First-principles data

| Compound | Space group | Method | Volume per atom [A^3/atom] |
|---|---|---|---|
| Ag5As | Cm, #8 | r2SCAN | 17.6 |
| C14H9IN4O2 | P-1 | r2SCAN+rVV10 | 10.6 |
| Pb3Po2I2 | C2/m, #12 | r2SCAN+rVV10 | 39.5 |
| MnNi2Pd | P4/mmm, #123 | r2SCAN | 12.5 |
| BaIn4Sn3 | P4/mmm, #123 | r2SCAN | 30.9 |
| Ca2AgRuO6 | R3, #146 | r2SCAN | 12.5 |
| Rb2NaTlCl4 | P2/m | r2SCAN+rVV10 | 31.0 |
| MoMnCo | Imma, #74 | r2SCAN | 12.5 |
| Rb3CePr2S6 | C2/m | r2SCAN+rVV10 | 29.6 |
| ZnMnAl4Se8 | C2, #5 | r2SCAN | 24.6 |
| C14H28MnN2O12S2 | P-1, #2 | r2SCAN+rVV10 | 9.2 |
| Cs2GeTe3 | C2/m | r2SCAN+rVV10 | 44.0 |
| W2FeB2 | P4/mbm, #127 | r2SCAN | 10.5 |
| CrCoRh2 | I4/mmm, #139 | r2SCAN | 13.2 |
| ordered Hf0.5Zr0.5AuGa | P-6m2, #187 | r2SCAN | 18.3 |
| Sc3Ru3SiP2 | P-62m | r2SCAN | 15.1 |